Calculated properties

Formula & Space group & System & Functional & Remark & Result \\
\hline
NiAu$_{2}$Zn$_{3}$ & P4/mmm, no. 123 & - & WC & - & density of electronic states g(E) within roughly 0.2 eV on either side of the Fermi level 0.344 states/eV per atom \\
ordered CdSe$_{0.5}$Te$_{0.5}$ & I$\bar{4}$2d, no. 122 & at 2 GPa & SevenNet-0+D3(BJ) (machine-learned potential) & - & minimum optical phonon frequency ω$_{min}$ at the Γ point (imaginary modes negative) 23.44 cm-1 \\
SO$_{2}$ & P2$_{1}$2$_{1}$2$_{1}$, no. 19 & - & r2SCAN+D3(BJ) & - & calculated minimum vertical band gap 3.185 eV \\
FeNiZn$_{2}$ & P4/mmm, no. 123 & - & SevenNet-0 (machine-learned potential) & doubtful: it relaxed to a cell whose proportions differ from the given one's by over 8% & volume per atom 12 A^3/atom \\